First-principles data

| formula | case | theory | remark | result |
|---|---|---|---|---|
| PtSSe (Se-Pt-S from the bottom) on PtS$_{2}$ bilayer midway between AbC AbC and AbC BcA stacking | stacking sequence read from the bottom up, capital letters denote anions, lattice-matched by strain | r2SCAN+rVV10 | not checked against measurements | energy relative to AbC AbC stacking 23.67 meV per unit cell; interlayer spacing between the facing atomic planes 3.184 Å; electrostatic potential step (vacuum above minus below) -591.6 mV |
| bilayer of HfSSe (S-Hf-Se from the bottom) on ZrS$_{2}$ in AbC CaB stacking | stacking sequence read from the bottom up, capital letters denote anions, lattice-matched by strain | rev-vdW-DF2 | not checked against measurements; sensitive to the choice of valence shells | energy relative to AbC AbC stacking 75.27 meV per unit cell; interlayer spacing between the facing atomic planes 3.466 Å |